DFT results

scheelite-type YVO4, vanadium-site vacancy
functional: DFT-HSE06
remark: further charges may be stable
(1+/2+) double donor level above the valence band: 1.30 eV
(1+/2+) double donor level below the conduction band: 3.10 eV
(1−/1+) transition level above the valence band: 2.53 eV
(1−/1+) transition level below the conduction band: 1.87 eV
(2−/1−) double acceptor level above the valence band: 2.67 eV
(2−/1−) double acceptor level below the conduction band: 1.73 eV

orthorhombic BiSbSe3, Se-site vacancy, 4c position, (x, y, z) = (0.21, 0.25, 0.3)
functional: DFT-HSE06
remark: further charges may be stable
(0/2+) transition level above the valence band: 1.14 eV
(0/2+) transition level below the conduction band: 0.19 eV

orthorhombic BiB3O6, O-site F, Wyckoff position 4a (0.21, 0.31, 0.54)
functional: r2SCAN with HSE06 band edges
remark: further charges may be stable
(0/1+) donor level above the valence band: 4.19 eV
(0/1+) donor level below the conduction band: 1.18 eV

LaZn3As3 [Pnma, no. 62], As-site vacancy, 4c position, (x, y, z) = (0.14, 0.25, 0.57)
functional: DFT-HSE06
remark: further charges may be stable
(0/1+) donor level above the valence band: 0.44 eV
(0/1+) donor level below the conduction band: 0.00 eV

monoclinic Ga2O3, Mg–H defect pair (Mg_Ga–H_i)
functional: DFT-HSE06
(0/1+) donor level above the valence band: 0.49 eV
(0/1+) donor level below the conduction band: 3.69 eV

Cu2CdGeSe2S2 [C2, no. 5], S-site N
functional: r2SCAN with HSE06 band edges
(1−/0) acceptor level above the valence band: 0.08 eV
(1−/0) acceptor level below the conduction band: 1.12 eV

MgCd4Te5 [R3m], Al on Mg's site
functional: DFT-HSE06
(0/1+) donor level above the valence band: 1.76 eV
(0/1+) donor level below the conduction band: 0.02 eV

Ba4Sn3O10 [I4/mmm], La on Ba's site, site 4e at 0 0 0.3
functional: DFT-HSE06
(0/1+) donor level above the valence band: 3.11 eV
(0/1+) donor level below the conduction band: 0.01 eV

In6Se7 [P2_1/m, no. 11], Se-site Sb, site multiplicity 2, Wyckoff letter e, coordinates 0.24 0.25 0.23
functional: DFT-HSE06
(1−/0) acceptor level above the valence band: 0.00 eV
(1−/0) acceptor level below the conduction band: 0.31 eV

chalcopyrite AgGaSe2, Ga-site Mg
functional: r2SCAN+rVV10 with HSE06 band edges
(1−/0) acceptor level above the valence band: 0.05 eV
(1−/0) acceptor level below the conduction band: 1.39 eV

löllingite (FeAs2), Fe-site vacancy
functional: r2SCAN with HSE06 band edges
(0/1+) donor level above the valence band: 0.39 eV
(0/1+) donor level below the conduction band: 0.92 eV

C [Fd-3m, no. 227], Ga substitutional
functional: DFT-HSE06
(0/1+) donor level above the valence band: 0.14 eV
(0/1+) donor level below the conduction band: 5.16 eV
(1−/0) acceptor level above the valence band: 1.06 eV
(1−/0) acceptor level below the conduction band: 4.24 eV

tetrabasic lead sulfate (Pb5O4(SO4)), native O interstitial
functional: r2SCAN with HSE06 band edges
remark: further charges may be stable
(0/2+) transition level above the valence band: 0.71 eV
(0/2+) transition level below the conduction band: 2.73 eV
(1−/0) acceptor level above the valence band: 1.51 eV
(1−/0) acceptor level below the conduction band: 1.94 eV
(2−/1−) double acceptor level above the valence band: 1.62 eV
(2−/1−) double acceptor level below the conduction band: 1.83 eV

TlBiTe2 [R-3m], Pb on Bi's site
functional: r2SCAN+rVV10 with HSE06 band edges
(1−/0) acceptor level above the valence band: 0.00 eV
(1−/0) acceptor level below the conduction band: 0.67 eV

beta-CdP2, P-site vacancy, Wyckoff position 8b at (0.02, 0.02, 0.63)
functional: r2SCAN with HSE06 band edges
remark: further charges may be stable
(0/1+) donor level above the valence band: 0.84 eV
(0/1+) donor level below the conduction band: 1.30 eV
(1−/0) acceptor level above the valence band: 1.10 eV
(1−/0) acceptor level below the conduction band: 1.04 eV

MgSeO4 [Cmcm, no. 63], O-site N, Wyckoff position 8g (0.25, 0.47, 0.25)
functional: DFT-HSE06
remark: further charges may be stable
(1−/0) acceptor level above the valence band: 2.93 eV
(1−/0) acceptor level below the conduction band: 2.42 eV